## WVS3Se (space group P3m1, #156), lattice fixed to that of TaWS3Se
PBE+D3(BJ) results
magnetic moment: 0.1 μB per atom

## CoOs (space group Pm-3m, #221), lattice fixed to that of FeCo
LDA results
magnetic moment: 0.5 μB per atom

## FeZnC2O6 (space group R-3, #148)
AM05+U results
magnetic moment: 0.4 μB per atom

## NiCoFe2 (space group P4/mmm, #123)
WC results
magnetic moment: 1.9 μB per atom

## CoMgO2 (space group Pmn2_1, #31), (010) in-plane biaxial strain of -1%
PBEsol results
magnetic moment: 0.8 μB per atom

## Cu2AgNi (space group R-3m, #166)
PBE results
magnetic moment: 0.0 μB per atom

## Mn5Sn3 (space group P63/mcm)
MS2 results
magnetic moment: 2.0 μB per atom
experimental value: Mn5Sn3 (hexagonal NiIn type, P63/mmc): saturation moment per atom = 0.769 μB

## Mn3Ni3BiP2 (space group P-6)
PBEsol results
magnetic moment: 1.0 μB per atom

## CuK4P2 (space group R-3m, #166), lattice fixed to that of K4CdP2
PBEsol+D3 results
magnetic moment: 0.1 μB per atom

## Co (space group Fm-3m)
RPBE results
magnetic moment: 1.7 μB per atom
experimental value: saturation moment per atom = 1.7 μB (fcc, approximate value)

## Al3GaEu2 (space group R-3m, #166), (0001) in-plane biaxial strain of -1.5%
PBE results
magnetic moment: 2.3 μB per atom

## BiFeSrPbO6 (space group F-43m, #216)
PBE results
remark: not the ground state
magnetic moment: 0.3 μB per atom